First-principles data

ordered WS₁.₅Te₀.₅ (space group C2/m), atomically thin sheet, 2-layer-thick film; HSE12s; computed band gap E_g 1.36 eV
Zr4NiGa (space group I422), (100) surface, 13.3 Å film; OFR2; computed band gap E_g 0.00 eV
Fe₂Co₃Pt₅ intermetallic (space group P4/mmm), (110) surface plane, d_slab = 7.6 Å; HSE06; computed band gap E_g 0.00 eV
Ca₂Pd₂Ga intermetallic (space group C2/c); BEEF-vdW; computed band gap E_g 0.00 eV